First-principles data

the reactant complex of the gas-phase ligand exchange ReF6 + Zn(C2H5)2 → Re(C2H5)F5 + Zn(C2H5)F (doublet) was studied in ωB97X-D3(BJ), where its Zn-F bond distance (bond that forms during the reaction) equals 2.86 angstrom and its MBO of the Zn–F bond that forms in the reaction equals 0.02.